Computed values

According to HSE06 + SOC, an In0.5Al0.5As/InP heterostructure, coherently strained to (001)-oriented InP has an electron barrier from the first layer into the second of -0.222 eV, a hole barrier from the first layer into the second of 0.177 eV, a calculated first layer's gap of 1.429 eV and a calculated second layer's gap of 1.384 eV.

At the r2SCAN+rVV10 with HSE06 band edges level, I41/a CaZnF4(001) on Cmcm Ta3N5(110) shows a valence offset (film less substrate) of -4.58 eV and a conduction offset (film less substrate) of 1.01 eV.

At the r2SCAN with HSE06 band edges level, NiAs2/H-terminated diamond(100) (remark: this method failed its lab check) shows an electron barrier of 4.96 eV and a hole barrier of 0.34 eV.

According to r2SCAN+rVV10, a film of CaMoO4(101) on SrIn2O4(001) has a work of separation of 0.97 J/m², a shortest distance across of 2.13 Å and an interface dipole of -0.84 eV.

At the r2SCAN with HSE06 band edges level, PdGe/4H-SiC(0001) (remark: this method failed its lab check) shows an electron barrier of 1.67 eV and a hole barrier of 1.47 eV.

At the r2SCAN+rVV10 with HSE06 band edges level, MgTi2O5(110) deposited on ScTaO4(010) shows a valence offset (film less substrate) of 0.47 eV and a conduction offset (film less substrate) of -0.87 eV.

According to r2SCAN+rVV10, a film of Ta(110) on monoclinic MoO2(010) has a work of separation of 3.74 J/m², a shortest distance across of 1.93 Å and a contact potential of -1.19 eV.

According to r2SCAN+rVV10, Fm-3m Ca(100) on Fm-3m CaSe(100) has a shortest distance across of 3.01 Å and an interface dipole of 0.46 eV.

According to r2SCAN+rVV10 with HSE06 band edges, the Cr3C2(001)/Ba3P4(010) interface (remark: this method failed a lab check: a barrier's change between two metals on one substrate) has an electron barrier of 0.13 eV and a hole barrier of 0.94 eV.

At the r2SCAN with HSE06 band edges level, TaNi2Ga/AlN(000-1) (remark: this method failed its lab check) shows an electron barrier of 2.72 eV and a hole barrier of 2.89 eV.

At the r2SCAN+rVV10 level, W(110) on ZrO2(101) (tetragonal zirconia structure) (remark: this method failed a lab check: a work of adhesion's change between two substrates) shows a work of separation of 1.79 J/m², a work of adhesion (at most twice the metal's surface energy) of 1.79 J/m² and a contact angle of 123 degrees.

According to r2SCAN+rVV10, a film of Si(100) on ZrMo2O8(001) has a work of separation of 1.37 J/m², a shortest distance across of 1.67 Å and an interface dipole of -0.33 eV.

At the r2SCAN+rVV10 with HSE06 band edges level, Cu2MgSiS4(110) deposited on ScAlN2(100) [wurtzite (11-20)] shows a valence offset (film less substrate) of 2.13 eV and a conduction offset (film less substrate) of 1.02 eV.

At the r2SCAN+rVV10 level, a W(111) contact to ML Bi2Te3 shows a unrelaxed work of separation of 2.670 J/m², a spacing of 1.278 Å, a work function of the contact of 4.236 eV and a change of vacuum level on adding the sheet of 0.239 eV.

At the r2SCAN+rVV10 level, a film of Bi2Se3(0001) on Ba2ZrS4(001) shows a work of separation of 0.36 J/m², a shortest distance across of 3.40 Å and an interface dipole of 0.51 eV.

According to r2SCAN+rVV10 with HSE06 band edges, SrCu2O2(100) deposited on BeTe(110) has a valence offset (film less substrate) of 0.44 eV and a conduction offset (film less substrate) of 1.15 eV.

At the r2SCAN with HSE06 band edges level, ReSi/Si(100), with segregated B (remark: this method failed its lab check) shows an electron barrier of 0.72 eV and a hole barrier of 0.39 eV.

According to r2SCAN+rVV10, a film of ErMg(100) on BaSrTi2O6(110) [perovskite (100)] has a shortest distance across of 2.21 Å and an interface dipole of -0.94 eV.

At the r2SCAN+rVV10 level, a film of CoSi2(111) on Cu3TaSe4(110) (remark: this method failed a lab check: work of separation) shows a work of separation of 0.94 J/m².

At the r2SCAN+rVV10 with HSE06 band edges level, AlInP2(112) [zincblende (110)] deposited on SrZn2As2(10-11) shows a valence offset (film less substrate) of -0.90 eV and a conduction offset (film less substrate) of 0.20 eV.

At the r2SCAN+rVV10 level, a film of ThIr5(10-10) on BaTe3(100) shows a shortest distance across of 2.67 Å and an interface dipole of -1.60 eV.

At the r2SCAN+rVV10 with HSE06 band edges level, a Cu(100) contact to ML MoSe2 (remark: this method failed a lab check: a barrier's change between two contacts, against spectra) shows an electron barrier of 0.667 eV and a hole barrier of 1.138 eV.

At the r2SCAN level, ScB2 on α-Ga2O3(11-20) shows an interface energy of -3.86 J/m².

At the HSE06 level, Ti-site W at the interface of TiSi2(010) (C54 structure) with silicon (001) (2D concentration of 1.35×10¹⁴ atoms per cm²) (remark: an idealized interface; the same calculation in r2SCAN failed its lab check) shows a shift of the electron barrier (doped less clean) of 0.04 eV.

According to r2SCAN+rVV10, Mo(110) on orthorhombic perovskite-type SrHfO3(001) (remark: this method failed a lab check: a work of adhesion's change between two substrates) has a work of separation of 1.93 J/m², a work of adhesion (at most twice the metal's surface energy) of 1.93 J/m² and a contact angle of 115 degrees.

According to r2SCAN+rVV10, a film of MoSi2(110) on LaRh2(111) has a work of separation of 3.17 J/m², a shortest distance across of 2.34 Å and a contact potential of 1.17 eV.

According to r2SCAN with HSE06 band edges, Nb2Se3/6H-SiC(0001) (remark: this method failed its lab check) has an electron barrier of 0.33 eV and a hole barrier of 2.58 eV.

According to r2SCAN, ScB2 on AlP(110) has an interface energy of 1.32 J/m².

According to r2SCAN, ErPt3 on Si(111) has an interface energy of -0.07 J/m².

According to r2SCAN, bismuth substituted for germanium or silicon at the interface of Ge grown on Si(001) (2D concentration of 1.69×10¹⁴ atoms per cm²) has an energy relative to the main interface site (in place of Ge, in the interior of Ge) of 0.09 eV.

At the r2SCAN+rVV10 with HSE06 band edges level, F-43m YNiSb(110) on I4/mmm La2O2Te(103) shows a valence offset (film less substrate) of 1.01 eV and a conduction offset (film less substrate) of -1.21 eV.

At the HSE06 + SOC level, an Al0.125Ga0.875As/GaAs0.625P0.375 heterostructure, coherently strained to (001)-oriented Al0.125Ga0.875As shows an electron barrier from the first layer into the second of 0.135 eV, a hole barrier from the first layer into the second of 0.029 eV, a calculated first layer's gap of 1.436 eV and a calculated second layer's gap of 1.600 eV.